DFT-r2SCAN predicts that palladium germanide (Pd₅Ge) (space group C2/m, monoclinic) has a heat of formation of -0.3 eV/atom.

SG4 gives intermetallic MgLaCu₂ (space group P6₃/mmc, hexagonal) a heat of formation of -0.1 eV/atom.

PET-OMat-S (machine-learned potential) predicts that intermetallic Ta₄Ru₃ (space group P6/mmm, hexagonal) has a heat of formation of -0.2 eV/atom.

r2SCAN+rVV10 predicts that NNiSiSr (space group P4/nmm, tetragonal) has a heat of formation of -0.9 eV/atom.

DFT-r2SCAN predicts that CdZn4Te5 (space group Imm2) has a heat of formation of -0.6 eV/atom.

LAK predicts that ZnAlSbTe (space group R3m) (remark: doubtful: it includes the strain energy of another functional's geometry) has a heat of formation of -0.4 eV/atom.

DFT-PBEsol gives ReCoGe (space group P63/mmc) a heat of formation of 0.1 eV/atom.

DFT-r2SCAN predicts that AsHSr (space group R3m, rhombohedral) has a heat of formation of -0.9 eV/atom.

DFT (LDA) predicts that CoPd2Al3 (space group P-3m1) has a heat of formation of -0.8 eV/atom.

DFT-PBEsol predicts that intermetallic SrAg₅ (space group P6/mmm, hexagonal) has a heat of formation of -0.2 eV/atom.

DFT-PBEsol gives GdVO₄ (gadolinium vanadate) (space group P4/nbm, tetragonal) a heat of formation of -3.0 eV/atom.

DFT (LDA) predicts that intermetallic Mo₂Ir (space group I4/mmm, tetragonal) has a heat of formation of -0.1 eV/atom.

DFT-PBEsol predicts that Mg₂O₂S₂Zr (space group Cm, monoclinic) has a heat of formation of -2.1 eV/atom.

DFT-HSE06 predicts that niobium titanium silicide (NbTiSi) (space group P6̄2m, hexagonal) has a heat of formation of -0.8 eV/atom.

DFT-r2SCAN predicts that RbBiSeTe (space group R3m) has a heat of formation of -0.8 eV/atom.

DFT-PBEsol gives sodium lithium tin oxide (Na₂Li₂SnO₄) (space group C2/m, monoclinic) a heat of formation of -1.8 eV/atom.